{"compound": "Hf3RhCu2", "space_group": "P4/mmm", "method": "PET-OMAD-S (machine-learned potential)", "stiffness matrix element C44 [GPa]": 51.39, "Poisson's ratio (Hill)": 0.388}
{"compound": "barium chromate(V)", "space_group": "R-3m", "system": "Mn incorporated on the Cr sublattice (Mn_Cr), 1/4 substitution", "method": "vdW-DF2", "remark": "doubtful: it includes the strain energy of another functional's geometry", "substitutional energy [eV]": 1.09}
{"compound": "La2Ni3IrSn4", "space_group": "C222", "system": "Ga incorporated on the Sn sublattice (Ga_Sn) (site 2 of 3), 1/12 substitution", "method": "HSE06 hybrid DFT", "substitutional energy [eV]": 0.08}
{"compound": "Mn2ZnC", "space_group": "P63/mmc", "system": "(10-10) surface plane, d_slab = 9.7 Å", "method": "HSE06 hybrid DFT", "net magnetization [μB per atom]": 1.57}
{"compound": "Ta6CrGa", "space_group": "Pm-3", "method": "AM05", "remark": "doubtful: it includes the strain energy of another functional's geometry", "formation energy [eV per atom]": -0.04}
{"compound": "CuSn2As3", "space_group": "Cc", "system": "(010) surface plane, d_slab = 18.7 Å", "method": "MACE-MPA-0 (machine-learned potential)", "γ_surf [J/m^2]": 0.42}
{"compound": "YIrAsO", "space_group": "P4/nmm", "method": "HSE06 hybrid DFT", "density of states within about 0.4 eV of the Fermi energy [states/eV per atom]": 0.237}
{"compound": "stannite-type CZTS", "system": "Pd incorporated on the Sn sublattice (Pd_Sn), 1/4 substitution", "method": "r2SCAN meta-GGA", "computed HOMO-LUMO gap [eV]": 0.000}
{"compound": "Au4Ag7Sb", "space_group": "C2/m", "system": "(100) surface plane, d_slab = 13.0 Å", "method": "HSE06 hybrid DFT", "remark": "doubtful: it includes the strain energy of another functional's geometry", "γ_surf [J/m^2]": 0.89}
{"compound": "Pt2S2SeTe", "space_group": "P2/m", "system": "neutral S-on-Se antisite, 24-atom cell", "method": "mBEEF", "density of states within about 0.4 eV of the Fermi energy [states/eV per atom]": 0.170}
{"compound": "YbIr", "space_group": "Pm-3m", "method": "r2SCAN+SOC", "mean magnitude of the group velocity on the Fermi surface [10⁵ m/s]": 0.807}
{"compound": "ZrSeTe", "space_group": "P21/m", "system": "2D form, 1L nanosheet", "method": "HSE06+D3(BJ)", "remark": "doubtful: it includes the strain energy of another functional's geometry", "formation energy [eV per atom]": -1.10}